[rMS-RPBEl] AuV4SiC2 (P-6m2), (11-20) surface plane, slab thickness = 7.3 Å: DOS within ~0.2 eV of EF = 0.781 states/eV per atom